Compound; Space group; Method; Result
orthorhombic RhPtAl; Pnma; DFT (r2SCAN); "C11 338 GPa; C12 163 GPa; C13 153 GPa; C22 338 GPa; C23 194 GPa; C33 345 GPa"
rhombohedral CoNiGe4; R-3m; DFT (r2SCAN); "C11 194 GPa; C12 101 GPa; C13 95.7 GPa; C33 202 GPa; C44 44.1 GPa; C14 -5.4 GPa"
trigonal Ge3Te2Se; P3m1; r²SCAN+rVV10; "C11 104 GPa; C12 23.6 GPa; C13 23.5 GPa; C33 41.0 GPa; C44 33.7 GPa; C14 21.7 GPa"
monoclinic Tb2Cr2C3; C2/m; DFT (r2SCAN); "C11 252 GPa; C12 95.7 GPa; C13 103 GPa; C22 248 GPa; C23 107 GPa; C33 283 GPa"
monoclinic magnesium gallium oxide; Cm; DFT (r2SCAN); "C11 334 GPa; C12 128 GPa; C13 109 GPa; C22 349 GPa; C23 109 GPa; C33 359 GPa"
tetragonal Nb4MoFe; P4/mmm; DFT (r2SCAN); "C11 312 GPa; C12 132 GPa; C13 134 GPa; C33 281 GPa; C44 53.8 GPa; C66 50.3 GPa"
monoclinic AgMgF4; P21/c; DFT (r2SCAN); "C11 122 GPa; C12 82.7 GPa; C13 60.3 GPa; C22 121 GPa; C23 67.5 GPa; C33 131 GPa"
tetragonal Sc2Zr2Ag; I4/mmm; DFT (r2SCAN); "C11 134 GPa; C12 39.2 GPa; C13 67.8 GPa; C33 108 GPa; C44 47.5 GPa; C66 11.6 GPa"
C13H14BrN3O2; P-1; r²SCAN+rVV10; "C24 4.7 GPa; C25 -1.0 GPa; C26 0.8 GPa; C34 0.7 GPa; C35 -2.5 GPa; C36 -1.4 GPa"
monoclinic La2Pt2Au3; C2/m; DFT (r2SCAN); C46 6.0 GPa
tetragonal Hf2Ni2Rh4B; I4/mmm; DFT (r2SCAN); "C11 379 GPa; C12 137 GPa; C13 177 GPa; C33 335 GPa; C44 99.0 GPa; C66 79.8 GPa"
tetragonal SrZn3Ga; I4mm; DFT (r2SCAN); "C11 113 GPa; C12 15.2 GPa; C13 46.2 GPa; C33 86.3 GPa; C44 35.8 GPa; C66 23.8 GPa"
monoclinic ordered Ba2AuAs0.5P0.5; P2/m; r²SCAN+rVV10; "C44 25.2 GPa; C55 22.0 GPa; C66 16.5 GPa; C15 -12.8 GPa; C25 9.2 GPa; C35 -1.3 GPa"
olivine-type lithium manganese arsenate; -; r²SCAN+U; "C11 129 GPa; C12 60.6 GPa; C13 48.7 GPa; C22 150 GPa; C23 42.7 GPa; C33 166 GPa"
cubic HfNi2Zn; Fm-3m; DFT (r2SCAN); "C11 210 GPa; C12 150 GPa; C44 75.4 GPa"
tetragonal ordered Ba0.25Ca0.75Se; P4/mmm; r²SCAN+rVV10; "C11 86.3 GPa; C12 41.3 GPa; C13 17.1 GPa; C33 113 GPa; C44 23.3 GPa; C66 47.0 GPa"